1. γ-YDS, indium-for-silicon substitution (In_Si), 1 out of 8: DFT-r2SCAN total spin magnetic moment of the cell 1 μB, highest spin magnetic moment among all atomic sites 0.209 μB
2. Ag5CuMg2 [Pbam, #55]: DFT-PBEsol electronic DOS in a window of about ±0.4 eV centered on the Fermi energy 0.289 states/eV per atom
3. Ti2Pt3Ni3 [Pmmm]: r2SCAN+rVV10 electronic DOS in a window of about ±0.4 eV centered on the Fermi energy 0.514 states/eV per atom
4. Ag3PtZn4 [P4/mmm, #123]: DFT (LDA) calculated band gap E_g 0.00 eV
5. Ba3Ca8Sr3 [P-1, #2], neutral barium-on-calcium antisite defect (Ba_Ca) (next to 4 Ba, 6 Ca and 2 Sr), 28-atom supercell: r2SCAN+SOC electronic DOS in a window of about ±0.4 eV centered on the Fermi energy 1.283 states/eV per atom
6. Cd3Pb4S5Te2 [P1, #1]: DFT-r2SCAN calculated largest gap near E_F 0.949 eV, calculated E_gap (HOMO-LUMO) 0.949 eV
7. (010) CdMgTe2 surface [Cm, #8], t_film = 11.4 Å: DFT-r2SCAN calculated band gap E_g 2.38 eV
8. (010) Al2InN3 surface [Cc, #9], t_film = 9.7 Å: DFT-HSE06 E_vac − E_CBM 3.27 eV
9. SC16 gallium(III) arsenide [Pa-3, #205]: DFT-HSE06 calculated E_gap (HOMO-LUMO) 0.104 eV
10. MgScY2, (110)-oriented slab, thickness ~7 Å, Ag replacing the outermost Mg atoms: DFT-r2SCAN vacuum work function 2.89 eV
11. Hg3O8Sr4Zn [R-3m, #166]: DFT (LDA) harmonic mean of the directional hole effective masses 1.223 mₑ
12. (100) Bi2F8Fe surface [C2/m, #12], t_film = 9.3 Å: r2SCAN+rVV10 surface energy γ 0.99 J m⁻²